4H-SiC (P6₃mc), Rhᵢ, 4H polytype, charge +2, spin 1/2, about Cs symmetry, nucleus: Si with 4 C at 1.85 to 1.94 Å, 2.65 Å from the atom with the most spin by DD-PBE0 on HSE06 geometries (remark: the isotropic part lacks core polarization) -> A_iso(²⁹Si) -19.6 MHz, anisotropic part b of the silicon-29 hyperfine interaction (where A∥ = a + 2b) -1.58 MHz